First-principles data

| Crystal | Case | Functional | Remark | Reaction energy for chemisorption from the gas, with reaction at the surface (negative = exothermic) [eV] |
|---|---|---|---|---|
| ZrCl$_{4}$-adsorbed hydroxylated m-HfO$_{2}$ ($\bar{1}$11) surface, 2.3 bridging and 2.3 terminal OH groups/nm² | coverage 0.76 per nm², reacted: split into ZrCl3 (on Hf and O) and Cl (on Hf), 1 Zr-Cl bond opened | RPBE-D3//r2SCAN+rVV10 | not checked against measurements; other products may be lower | -2.18 |
| CO adsorbed on Si(100)-(2×1) with one NH$_{2}$ and one H per dimer, all NH$_{2}$ on the same side of the row | coverage 0.85 per nm², reacted: CH2NO (with NH2 from the surface, on Si) | rev-vdW-DF2//r2SCAN+rVV10 | not checked against measurements; other products may be lower | -0.85 |
| trisilylamine adsorbed on bare Si0.5Ge0.5(100), with buckled dimers (p(2×2)) | coverage 0.82 per nm², reacted: split into SiH3 (on Ge) and Si2NH6 (on Si), 1 Si-N bond opened | rev-vdW-DF2//r2SCAN+rVV10 | the same calculation in r2SCAN+rVV10 missed its lab check; one random arrangement of the alloy; other products may be lower | -1.76 |
| Hf(NEt2)4 adsorbed on amorphous SiO2 with 4.1 OH per nm² | coverage 0.34 per nm², reacted: HfC16H41N4 (with H from the surface, on O) | HSE06-D3//r2SCAN+rVV10 | the same calculation in r2SCAN+rVV10 missed its lab check; one small patch, and a learned potential made the glass; the surface is metastable, as it has a lower form; other products may be lower | -2.42 |
| HBr/α-Al$_{2}$O$_{3}$(0001) (clean surface) | coverage 0.73 per nm², reacted: split into Br (on Al) and H (on O), 1 Br-H bond opened | ωB97M-V//r2SCAN+rVV10 | not checked against measurements | -2.21 |
| AlMe3 adsorbed on the bare tungsten (110) surface | coverage 0.88 per nm², reacted: split into AlCH3 (on W) and 2 × CH3 (on W), 2 Al-C bonds opened | rev-vdW-DF2 | the same calculation in r2SCAN+rVV10 missed its lab check; counts from the monomer, though the vapour can be largely dimers; other products may be lower | -3.29 |
| AlMe2Cl adsorbed on hydroxylated wurtzite ZnO(0001), with 5.6 bridging OH per nm² | coverage 0.92 per nm², reacted: split into AlC2H6 (on O) and Cl (on Zn), 1 Al-Cl bond opened | HSE06-D3//r2SCAN+rVV10 | not checked against measurements; the slab has an unscreened polarization field; counts from the monomer, though the vapour can be largely dimers; other products may be lower | -4.15 |
| F2 adsorbed on bare β-Ga2O3(010) | coverage 0.73 per nm², reacted: split into 2 × F (on Ga), 1 F-F bond opened | HSE06-D3//r2SCAN+rVV10 | not checked against measurements; its spin isn't that in which it was relaxed; the program warned about an electronic state; the gap nearly closes, so it's sensitive to the cell and method; the surface is metastable, as it has a lower form | -4.73 |